First-principles data

Formula  Symmetry  Method  Alloy formation enthalpy from the P21/c parent compounds PdSeS and PtSeS [meV atom⁻¹]
Pd3PtSe4S4  P-1  DFT-PBEsol  2.071